HSE06-D3(BJ) on r2SCAN+rVV10 geometries gives a bilayer of GaSe-type GaInS2 (S-Ga-In-S from the bottom) on PtSe2 sliding from AbC AccA to AbC BaaB stacking (sites lettered from the bottom, anions in capitals, strained to a common lattice) (remark: not checked against measurements) a change in the electrostatic potential offset (upper vacuum plateau minus lower) of -69.2 mV and an out-of-plane 2D switchable polarisation (magnitude of ΔP_z/2) of 0.306 pC/m. rev-vdW-DF2 gives a bilayer of α-In2Se3-type Al2Se3 (fourfold side down) sliding from AbBcA BcCaB to AbBcA CaAbC stacking (stacking listed bottom to top, anions in uppercase) (remark: not checked against measurements; rough, as the gap is nearly or fully closed) a change in the electrostatic potential offset (upper vacuum plateau minus lower) of 4.0 mV and an out-of-plane 2D switchable polarisation (magnitude of ΔP_z/2) of 0.018 pC/m. rev-vdW-DF2 predicts that the SnSSe/ZrSe2 heterobilayer (SnSSe on top, ordered S-Sn-Se from the bottom) under interlayer sliding from AbC AbC to AbC BcA stacking (stacking order: bottom → top, anions: uppercase, in-plane lattices: strained to match) (remark: not checked against measurements; rough, as the gap is nearly or fully closed) has a change in the electrostatic potential offset (upper vacuum plateau minus lower) of -6.1 mV and an out-of-plane 2D switchable polarisation (magnitude of ΔP_z/2) of 0.027 pC/m. HSE06-D3(BJ) on r2SCAN+rVV10 geometries predicts that parallel bilayer GaSe-type GaTe, AbbA BccB to AbbA CaaC sliding pathway (stacking listed bottom to top, anions in uppercase) (remark: not checked against measurements) has a change in the electrostatic potential offset (upper vacuum plateau minus lower) of 74.9 mV and an out-of-plane 2D switchable polarisation (magnitude of ΔP_z/2) of 0.331 pC/m. DFT-LDA predicts that a bilayer of SnSSe (S-Sn-Se from the bottom) on HfSe2 sliding from AbC AbC to AbC BcA stacking (sites lettered from the bottom, anions in capitals, strained to a common lattice) (remark: not checked against measurements; rough, as the gap is nearly or fully closed) has a change in the electrostatic potential offset (upper vacuum plateau minus lower) of -7.9 mV, an out-of-plane 2D switchable polarisation (magnitude of ΔP_z/2) of 0.035 pC/m, a sliding energy barrier from AbC AbC stacking of 38.16 meV per unit cell, a sliding barrier per area out of AbC AbC stacking of 3.244 meV/Å^2, a barrier for layer sliding away from the AbC BcA registry of 5.26 meV per unit cell and a peak interlayer shear stress (AbC AbC start) of 616 MPa. HSE06-D3(BJ) on r2SCAN+rVV10 geometries predicts that a bilayer of GaSe-type Ga2SeTe (Te-Ga-Ga-Se from the bottom) on ZrSe2 sliding from AbC AccA to AbC BaaB stacking (sites lettered from the bottom, anions in capitals, strained to a common lattice) (remark: not checked against measurements) has a change in the electrostatic potential offset (upper vacuum plateau minus lower) of -92.9 mV and an out-of-plane 2D switchable polarisation (magnitude of ΔP_z/2) of 0.411 pC/m. HSE06-D3(BJ) on r2SCAN+rVV10 geometries gives a bilayer of H-MoSeTe (Se-Mo-Te from the bottom) on H-MoSeTe (Te-Mo-Se from the bottom) sliding from AbA BcB to AbA CaC stacking (stacking listed bottom to top, anions in uppercase) (remark: not checked against measurements) a change in the electrostatic potential offset (upper vacuum plateau minus lower) of 131.1 mV and an out-of-plane 2D switchable polarisation (magnitude of ΔP_z/2) of 0.581 pC/m. HSE06-D3(BJ) on r2SCAN+rVV10 geometries gives a WSSe homobilayer with atomic sequence S-W-Se-Se-W-S from the bottom, on the sliding pathway from AbA BcB to AbA CaC (-2% in-plane biaxial strain, sites labeled bottom to top, uppercase for anions and lowercase for cations) (remark: not checked against measurements) a change in the electrostatic potential offset (upper vacuum plateau minus lower) of 53.7 mV and an out-of-plane 2D switchable polarisation (magnitude of ΔP_z/2) of 0.238 pC/m. rev-vdW-DF2 gives SnSSe over PtSe2 (S, Sn and Se planes from the bottom up) under AbC AcB-to-AbC BaC sliding (stacking order: bottom → top, anions: uppercase, in-plane lattices: strained to match) (remark: not checked against measurements; rough, as the gap is nearly or fully closed) a change in the electrostatic potential offset (upper vacuum plateau minus lower) of -248.1 mV and an out-of-plane 2D switchable polarisation (magnitude of ΔP_z/2) of 1.098 pC/m.